Simulation summary

Within r2SCAN, GaAl₆P₇ in I4̄m2 is found to have a formation energy from the elements of -0.71 eV atom⁻¹.
Cd₂OS in Pnma was studied in r2SCAN, where its formation energy from the elements equals -0.94 eV atom⁻¹.
FeGa₂Se₄ in P4̄2m was studied in PBEsol (remark: not the ground state), where its formation energy from the elements equals -0.40 eV atom⁻¹.
TaIrSi₂ in Pmc2₁ was studied in MS2, where its formation energy from the elements equals -0.16 eV atom⁻¹.
TaFeIrZn in F4̄3m was studied in PBEsol, where its formation energy from the elements equals -0.36 eV atom⁻¹.
Within PBEsol, NaBe4Sb3 in R-3m is found to have a formation energy from the elements of 0.14 eV atom⁻¹.
Within PBEsol+D4, CsRbNa₂S₂ in P4mm is found to have a formation energy from the elements of -1.14 eV atom⁻¹.
Within r2SCAN, anticotunnite dilithium oxide is found to have a formation energy from the elements of -1.89 eV atom⁻¹. In experiments on Li2O (fluorite type, Fm-3m), the formation enthalpy is -2.058 eV/atom (298 K).
Within MACE-MPA-0 (machine-learned potential), BaPb2MgO in P4/mmm is found to have a formation energy from the elements of -0.66 eV atom⁻¹.
Ag2In2TeSe3 in C2 was studied in SCAN+rVV10 (remark: doubtful: it includes the strain energy of another functional's geometry), where its formation energy from the elements equals -0.40 eV atom⁻¹.
Within r²SCAN+D3(BJ), InGaAt₆ in C2 is found to have a formation energy from the elements of -0.64 eV atom⁻¹.
TiSi₄C₅ in Cm was studied in PBEsol, where its formation energy from the elements equals 0.50 eV atom⁻¹.
Within r2SCAN, YRh3Ga2 in P6/mmm is found to have a formation energy from the elements of -0.83 eV atom⁻¹.
Within SevenNet-l3i5 (machine-learned potential), KClF₆ in R3̄ (remark: doubtful) is found to have a formation energy from the elements of -1.26 eV atom⁻¹.
AuPSe4 in P-1 was studied in PET-OMat-S+D3(BJ) (machine-learned potential), where its formation energy from the elements equals 0.02 eV atom⁻¹.
Within SCAN, In₄N₂PSb in P3m1 (remark: doubtful: it includes the strain energy of another functional's geometry) is found to have a formation energy from the elements of 0.09 eV atom⁻¹.
scandium orthotantalate in C2/m was studied in MACE-MPA-0 (machine-learned potential), where its formation energy from the elements equals -3.36 eV atom⁻¹.
Within HSE06, Cu₂Si in Immm is found to have a formation energy from the elements of 0.03 eV atom⁻¹.
Within r²SCAN+SOC, Ta4AsP3 in Cm is found to have a formation energy from the elements of -0.92 eV atom⁻¹.
Within PET-MAD-S 1.6+D3(BJ) (machine-learned potential), HgGaI4 in P-1 is found to have a formation energy from the elements of -0.73 eV atom⁻¹.
Within PBEsol, Y₂OSeF₂ in R3̄m is found to have a formation energy from the elements of -3.43 eV atom⁻¹.
YCoIn₂ in Cmcm was studied in r2SCAN, where its formation energy from the elements equals -0.32 eV atom⁻¹.
Within r2SCAN, HfVInC in P3̄m1 is found to have a formation energy from the elements of -0.61 eV atom⁻¹.
La₂Cu₃Ge in Pmm2 was studied in PET-MAD-S 1.6 (machine-learned potential), where its formation energy from the elements equals -0.43 eV atom⁻¹.